{"formula": "LiI (100) [Fm-3m]/Ba3P4 (110) [Fdd2]", "xc": "r2SCAN+rVV10 with HSE06 band edges", "valence offset (film less substrate) [eV]": -2.20, "conduction offset (film less substrate) [eV]": 1.69}
{"formula": "BaF2 (111) [Fm-3m]/Pr2O3 (0001) [P-3m1]", "xc": "r2SCAN+rVV10 with HSE06 band edges", "remark": "4f levels left out", "valence offset (film less substrate) [eV]": -3.53, "conduction offset (film less substrate) [eV]": 0.110}